First-principles data

Q: What does TASK on r2SCAN geometries give for carbon-doped c-BN (F-43m) (C on 6.25% of N sites, 5.3×10²¹ C atoms per cm³) (periodic neutral impurities, r2SCAN lattice of the undoped host, spin-orbit coupling neglected) (remark: not checked against measurements)?
A: The shift on doping of the lowest level into which the conduction band edge splits is 0.143 eV, the spectral weight of the lowest level into which the conduction band edge splits is 67 %, the shift on doping of the second-lowest level into which the conduction band edge splits is 0.380 eV and the spectral weight of the second-lowest level into which the conduction band edge splits is 33 %.

Task: estimate the TASK on r2SCAN geometries result for Zn2SnO4 (P4122) doped with 3.1×10^21 cm^-3 Ce on Sn sites (25% substitution) (periodic neutral impurities, r2SCAN lattice of the undoped host, spin-orbit coupling neglected) (remark: not checked against measurements).
Answer: shift on doping of the lowest level into which the conduction band edge splits 0.304 eV, spectral weight of the lowest level into which the conduction band edge splits 52 %, shift on doping of the second-lowest level into which the conduction band edge splits 0.534 eV and spectral weight of the second-lowest level into which the conduction band edge splits 29 %